Computed values

With HSE06 on r2SCAN+rVV10 geometries, we obtain for a free-standing (100) film of 2 cation layers cut from monoclinic (P21/c) Hf0.5Zr0.5O2 (Hf and Zr in alternate planes, bare) (remark: not checked against measurements; the k-mesh can miss a band edge) an ionisation energy (mean of both faces) of 8.36 eV, a χ (mean of both faces) of 3.30 eV and a calculated energy gap (counting any surface states) of 5.06 eV.

With HSE06 on r2SCAN+rVV10 geometries, we obtain for a freestanding (110)-oriented HfO2 thin film 8 cation layers thick, cut from the ferroelectric orthorhombic Pca2_1 phase (biaxially strained by -3%, bare surfaces, polar axis [001]) (remark: this method missed its lab check; it may have no barrier to the lower form; only metastable; the k-mesh can miss a band edge) an ionization energy from the bulk VBM averaged over both surfaces of 6.92 eV.